r²SCAN run on TiGeO4 (I-4m2), -3.6% biaxial strain in the (110) plane finished: relative change in the (110) interplanar spacing = 3.781 %
PBEsol run on Rb2HgO2 (I4/mmm, No. 139), -2% biaxial strain parallel to (110) finished: relative change in the (110) interplanar spacing = 1.324 %